Simulation summary

PBE+D3(BJ) run on Ga2AlP2N (space group P3m1), -1.5% biaxial strain in the (11-20) plane finished: average volume per atom = 17 Å³/atom
r2SCAN run on SiGe (space group Pmma, orthorhombic) finished: polycrystalline shear modulus in the Voigt-Reuss-Hill approximation = 62.97 GPa, Young's modulus (Voigt–Reuss–Hill average) = 151.9 GPa, Poisson's ratio (Hill) = 0.206, Vickers hardness HV from an empirical formula = 9.508 GPa, polycrystalline longitudinal elastic wave velocity vl = 6.599 km s⁻¹
PBEsol run on β-bismuth(III) fluoride, +2% (001) biaxial strain (remark: doubtful) finished: ⟨dNN⟩ = 2.330 angstrom, distance from bismuth to the closest atom in its first coordination shell = 2.326 angstrom, longest Bi bond length in the first coordination shell = 2.615 angstrom, strain perpendicular to the (001) plane = -1.514 %
PBE run on Ga4PAsSb2 (space group P1) finished: average volume per atom = 26 Å³/atom
PBEsol run on monoclinic WO3 (space group P21/c), -2.4% biaxial strain in the (100) plane (remark: doubtful: the result may have an error that comes from the set-up or the analysis) finished: longest O bond length in the first coordination shell = 2.093 angstrom
rev-vdW-DF2 run on AgCuIn (space group Cm), +3% biaxial strain in the (001) plane finished: density of states within about 0.4 eV of the Fermi energy = 0.251 states/eV per atom
PBEsol run on AlIn2P3 (space group I-4m2, tetragonal), in the unit cell of In2AlAs3 finished: polycrystalline shear modulus in the Voigt-Reuss-Hill approximation = 34.11 GPa, Young's modulus (Voigt–Reuss–Hill average) = 80.90 GPa, elastic constant C11 = 94.04 GPa, elastic constant C12 = 8.95 GPa, elastic constant C13 = 26.54 GPa
revPBE run on FeCoPtNi (space group Pmmm) finished: average volume per atom = 13 Å³/atom
MACE-MPA-0 (machine-learned potential) run on SnFe4Si3 (space group R3, rhombohedral) finished: lowest q = 0 optical phonon frequency ν_opt (minus sign if imaginary) = 127.4 cm⁻¹
MACE-MPA-0 (machine-learned potential) run on BiSbSe3 (space group Pnma, orthorhombic) finished: formation energy from the elements = -0.3 eV per atom
LDA run on VMoS2Se2 (space group P3m1, trigonal), -1.2% (0001) biaxial strain finished: computed bandgap = 0.0 eV
PBEsol run on fluorite-type cobalt disilicide (space group Fm-3m, cubic), -1.5% (001) biaxial strain finished: density of states within about 0.2 eV of the Fermi energy = 0.341 states/eV per atom, mean Fermi velocity ⟨vF⟩ = 7.432 10⁵ m/s, E_strained − E_unstrained = 4.042 meV/atom, average in-plane stress (tensile positive) = -3.374 GPa
PBEsol run on ScSbSe2Te, atomically thin sheet (remark: without LO-TO splitting) finished: highest-frequency Γ mode without LO–TO splitting = 255 cm⁻¹
PBE run on Pb5NiHf (space group P4/mmm, tetragonal) finished: average volume per atom = 26 Å³/atom
PBE run on NiPdCo (space group P3m1, trigonal) (remark: doubtful: it includes the strain energy of another functional's geometry) finished: formation energy from the elements = 0.1 eV per atom
PBEsol run on Ag4Na4SeSTe2 (space group I4mm, tetragonal) finished: average volume per atom = 23 Å³/atom
rev-vdW-DF2 run on CdBaAsF (space group P4/nmm, tetragonal) finished: average volume per atom = 24 Å³/atom
PBE run on Al3GaAu2 (space group Pmmm, orthorhombic) finished: density of states within about 0.2 eV of the Fermi energy = 0.390 states/eV per atom
PET-OMAD-S+D3(BJ) (machine-learned potential) run on In2GaSb3 (space group Imm2) finished: θD from the mean sound velocity = 201.9 K
r2SCAN run on PtCoSi2 (space group Pmc21, orthorhombic), +1.12% shear, axes [100] and [010] finished: density of states within about 0.2 eV of the Fermi energy = 0.195 states/eV per atom, E_strained − E_unstrained = 0.680 meV/atom, τ = 1.472 GPa
PBE+D3(BJ) run on WVS2Se2 (space group P3m1, trigonal), in the unit cell of TaWS2Se2 finished: ⟨dNN⟩ = 2.439 angstrom, average V-site bond length (6 nearest neighbors) = 2.434 angstrom
PBE run on A15 Mo3Os (space group Pm-3n), -2.4% biaxial strain in the (001) plane finished: density of states within about 0.2 eV of the Fermi energy = 0.965 states/eV per atom
PBE+D3(BJ) run on Mo2S2SeTe (space group P3m1), +1% uniaxial strain along [11-20] finished: E_strained − E_unstrained = 0.987 meV/atom, uniaxial stress σ (positive in tension) = 1.776 GPa
r2SCAN run on rock-salt AgCl (space group Fm-3m), -1.5% uniaxial strain along [001] finished: lowest q = 0 optical phonon frequency ν_opt (minus sign if imaginary) = 107.7 cm⁻¹, average electronic part of the relative permittivity = 4.532; vs observed: unstrained AgCl (NaCl type, Fm-3m): electronic permittivity = 4 (infrared reflectivity oscillator fit)
LDA run on SnSi6C7 (space group R3m, rhombohedral) (remark: doubtful: it includes the strain energy of another functional's geometry) finished: formation energy from the elements = 0.0 eV per atom
PBEsol run on CsCl-type LiPd (space group Pm-3m) finished: incompressibility = 87 GPa
PBEsol run on GaIn2As3 (space group Imm2, orthorhombic) finished: average volume per atom = 26 Å³/atom
rVV10 run on YGe2SbTe5 (space group P3m1, trigonal), P3m1 ordering, 30% unlike pairs finished: average volume per atom = 32 Å³/atom
rSCAN run on GaAl6PAs6 (space group Cm) finished: computed bandgap = 1.8 eV
WC run on CaCu5-type Co5La finished: magnetic moment per atom = 1.1 μB/atom; vs observed: saturation moment per atom = 1.18 μB (CaCu5 type)
PBE run on H2NiSO5 (space group C2/c, monoclinic), +2% strain applied along the [001] axis (remark: doubtful) finished: mh* (harmonic average over directions) = 4.828 m_e
PBE+D3(BJ) run on CdB2I8 (space group P-3m1, trigonal) finished: density ρ = 4.294 g/cm3, ⟨dNN⟩ = 2.315 angstrom, lattice parameter a = 7.602 angstrom, c = 8.879 angstrom, average Cd-site bond length (6 nearest neighbors) = 3.053 angstrom